DFT results

Re3Se2Te4 (space group P-6m2)
functional: DFT (LDA)
remark: doubtful: it includes the strain energy of another functional's geometry
formation energy: 0.1 eV per atom

VSi (space group No. 225)
functional: DFT-r2SCAN
formation energy: 0.0 eV per atom